Calculated properties

| Formula | Symmetry | Case | Functional | Remark | Result |
|---|---|---|---|---|---|
| InGaZnO4 with an amorphous structure | - | O atom (bonded to 1 In, 1 Ga and 2 Zn; 3.50 Å from the defect) at interstitial H (charge -1; as a hydroxyl; nearest metals Ga at 2.4 Å, Ga at 2.5 Å, Zn at 2.8 Å, Ga at 2.9 Å and Ga at 3.1 Å) | LAK on r²SCAN geometries | such values missed their lab check; a learned potential made the glass; metals trap two of the electrons, and in HSE06 such forms are almost never as stable as charge +1 | C_Q(¹⁷O) -2.66 MHz |
| the aqueous reaction HF + H10Si5 (SMILES [SiH2]1[SiH2][SiH2][SiH2][SiH2]1) → SiH2F(SiH2SiH2SiH2SiH3) | - | undissociated molecules at 1 mol/L in pure water, no explicit solvent | DLPNO-CCSD(T)/CBS//B3LYP-D4 plus ωB97M-V/SMD solvation | checked against only a few measurements; the continuum hydrates HF too weakly | reaction Gibbs energy ΔrG at 25 °C -76.9 kJ/mol |
| neutral S atom interacting with a neutral Ge atom in vacuum | - | zero of energy at infinitely separated atoms, lowest electronic state obtained | scalar-relativistic PBE0 | not checked against measurements | energy relative to the separated atoms at R = 1.1 Å 50.12 eV; energy relative to the separated atoms at R = 1.2 Å 30.95 eV; energy relative to the separated atoms at R = 1.3 Å 17.70 eV; energy relative to the separated atoms at R = 1.4 Å 8.700 eV; energy relative to the separated atoms at R = 1.5 Å 2.741 eV; energy relative to the separated atoms at R = 1.6 Å -1.082 eV |
| loss of one B atom from B(SH) to give SH in the gas phase | - | - | B2GP-PLYP-D3(BJ)//ωB97X-D3(BJ) | not checked against measurements | bond dissociation energy (BDE) at 0 K 3.99 eV |
| neutral K atom interacting with a neutral Mo atom in vacuum | - | lowest electronic state obtained, classical binary collision, repulsive part of the potential only, energy in the centre-of-mass frame | scalar-relativistic CCSD(T) | not checked against measurements; less sure, as one determinant describes the pair poorly | momentum-transfer cross section at 100 eV 4.11 Å²; momentum-transfer cross section at 300 eV 2.47 Å²; momentum-transfer cross section at 1000 eV 1.29 Å²; momentum-transfer cross section at 3000 eV 0.623 Å² |
| a-HfO2 (6.7 OH/nm²) | - | Cl atom (in Cl5Si2; bonded to Si; one of 5 alike) of reacted Si2Cl6 (split into Cl5Si2 (on O) and Cl (with no bond to the surface)), surface coverage 0.84 nm⁻² | r²SCAN on r²SCAN+rVV10 geometries | one small patch, and a learned potential made the glass; other products may be lower | ground-state QTAIM charge of Cl -0.73 e; Q_Bader of Cl (final state, incl. core-hole charge) 0.03 e; number of electrons gained by the adsorbate on core-hole formation from Bader analysis, which overestimates the charge transfer 0.10; spread of the Cl 2p3/2 initial-state shifts across like atoms (highest minus lowest) 0.60 eV |
| hydroxylated α-Al2O3(0001) surface with 15.3 bridging OH groups per nm² | - | surface O atom (bonded to H and 2 Al, and to Ti of the adsorbate; donating 2 H bonds to O; level with the adsorbate-free surface's top heavy atom; one of 3 alike) beside intact adsorbed TiCl4, surface coverage 0.73 nm⁻² | PBEsol ΔSCF on r²SCAN+rVV10 geometries | its lab check passed, but had no case like this | oxygen 1s ionisation energy referred to the adsorbate-free surface's vacuum level after calibration against a single measured line 535.92 eV; ΔBE(O 1s) vs. the substrate peak 1.58 eV |
| 4H-silicon carbide | #186 | Mo_i, spin state with total moment 1 μB for defect charge +1 and 0 μB for defect charge 0 | HSE06 hybrid DFT | such energies were too low in their lab check | vertical emission energy for radiative electron capture at charge state +1 0.88 eV; vertical photoionisation energy for electron release from charge state 0 1.64 eV; vertical emission energy for radiative capture of a hole by the defect in charge state 0 1.50 eV; vertical photoionization energy for hole emission from charge state +1 2.26 eV |